Simulation summary

PET-OMat-S (machine-learned potential) gives Al3CoCuRu(010) (space group Amm2, orthorhombic) (4.1 Å film) a surface energy of 1.77 J/m2.

GGA-PBE gives the (10-11) surface of PtAs2 (space group P-3m1) (15.7 Å film) a surface energy of 0.48 J/m2.

LDA gives Ag3Pt(111) (space group Pm-3m, cubic) (9.3 Å film) a surface energy of 1.51 J/m2.

r²SCAN predicts that the (11-20) surface of GaAlNP (space group R3m) (8.7 Å film) (remark: doubtful: it includes the strain energy of another functional's geometry) has a surface energy of 0.44 J/m2.

r2SCAN+rVV10 predicts that ordered Ta0.5Nb0.5Ru(110) (space group P4/mmm, tetragonal) (10.7 Å film) (remark: doubtful: it includes the strain energy of another functional's geometry) has a surface energy of 2.83 J/m2.

PW91 gives the (010) surface of CuBiTeSe (space group Pmc21) (8.7 Å film) (remark: doubtful: it includes the strain energy of another functional's geometry) a surface energy of 0.14 J/m2.

PET-OMat-S (machine-learned potential) gives CoMnP(010) (space group Pnma, orthorhombic) (3.4 Å film) a surface energy of 2.05 J/m2.

GGA-PBE gives the (001) surface of BaNi2As2 (space group C2/m) (3.9 Å film) a surface energy of 0.61 J/m2.

GGA-PBEsol gives the (001) surface of rock-salt ScC (space group Fm-3m) (18.5 Å film) a surface energy of 1.49 J/m2.

r2SCAN+rVV10 predicts that tetragonal AsFe2(100) (space group P4/nmm, tetragonal) (5.5 Å film) (remark: doubtful: it includes the strain energy of another functional's geometry) has a surface energy of 1.41 J/m2.

GGA-PBEsol predicts that Cd3SSe2(010) (space group Imm2, orthorhombic) (19.1 Å film) has a surface energy of 0.34 J/m2.

GGA-PBEsol predicts that BaPtSb(11-20) (space group P-6m2, hexagonal) (11.3 Å film) has a surface energy of 0.81 J/m2.

GGA-PBE gives MoN2Ti(11-20) (space group P-6m2, hexagonal) (4.3 Å film) (remark: doubtful: it includes the strain energy of another functional's geometry) a surface energy of 2.72 J/m2.

r2SCAN+rVV10 gives CrFe2NiTi4(11-20) (space group R3m, rhombohedral) (6.3 Å film) (remark: doubtful: it includes the strain energy of another functional's geometry) a surface energy of 2.92 J/m2.

GGA-PBE predicts that PtZn(001) (space group P213, cubic) (4.9 Å film) (remark: doubtful: it includes the strain energy of another functional's geometry) has a surface energy of 1.28 J/m2.

GGA-PBEsol gives NbTi(110) (space group I41/amd, tetragonal) (6.8 Å film) a surface energy of 2.07 J/m2.